DFT results

| Formula | Space group | Case | Functional | Result |
|---|---|---|---|---|
| TaIrB3 | Cmcm | (151) surface | r2SCAN | E_surf 1.90 J/m2 |
| triclinic Ba₁₃LaAcSn₁₃O₄₂ | P1 | - | B3LYP | magnetic moment per atom 0.00 μ_B/atom |